Calculated properties

| Crystal | Functional | Remark | 0 K thermochemical threshold energy [eV] |
|---|---|---|---|
| gas-phase dissociative electron attachment e⁻ + SnMe2Et → SnMeEt⁻ + CH3 | r²SCAN-D4//ωB97X-D3(BJ) | not checked against measurements | 0.70 |
| O-loss channel forming MoOClI⁻ in DEA to gaseous MoO2ClI | ωB97M-V//ωB97X-D3(BJ) | not checked against measurements; unsure, as CCSD(T) disagrees | 3.35 |
| electron-impact cracking of Mo(CO)(NH3) gas to Mo(NH3)⁺ + CO + 2e⁻ | B2GP-PLYP-D3(BJ)//ωB97X-D3(BJ) | not checked against measurements | 6.63 |
| the gas-phase dissociative electron attachment e⁻ + SiMe3(CH2tBu) → SiMe3 + CH2tBu⁻ | r²SCAN-D4//ωB97X-D3(BJ) | not checked against measurements | 3.45 |